Simulation summary

formula & space group & case & functional & remark & result \\
\hline
Ga₄Al₂Sb₃As₃ & P4̄m2 & - & WC & doubtful: it includes the strain energy of another functional's geometry & ΔHf -0.21 eV per atom \\
ordered In₂Si₀.₅Ge₀.₅STe₂ & Amm2 & - & r2SCAN-L & doubtful: it includes the strain energy of another functional's geometry & energy of mixing ΔE_mix (reference states: In₂GeSTe₂ and In₂SiSTe₂, both in space group I4mm) 15.61 meV atom⁻¹ \\
rhombohedral potassium niobate & R3m & uniaxially strained by +3% along [112̄0] & LDA & - & strain-induced change in total energy 6.414 meV atom⁻¹; tension-positive uniaxial stress 6.196 GPa \\
Zr2RhZn & Fm-3m & - & BLYP & - & electronic DOS in a window of about ±0.2 eV centered on the Fermi energy 1.014 states/eV per atom; Fermi-surface average of vF 3.277 10⁵ m/s \\
Rb₃NbSe₄ & I4̄3m & - & PBEsol+DMFT & - & largest screened d-shell local moment in the paramagnetic phase 0.026 μ_B; largest instantaneous d-electron local moment 1.663 μ_B \\
MoVW2 & F-43m & - & PBEsol & - & ΔHf -0.10 eV per atom \\
CaLa₂InN & P4/mmm & - & PET-MAD-S 1.6 (machine-learned potential) & - & cell volume per atom 25.9 Å³ per atom \\
ordered Ba₀.₂₅Ca₀.₇₅AgSn & C2 & - & rev-vdW-DF2 & doubtful: it includes the strain energy of another functional's geometry & energy of mixing ΔE_mix (reference states: BaAgSn and CaAgSn, both in space group Imm2) 18.59 meV atom⁻¹ \\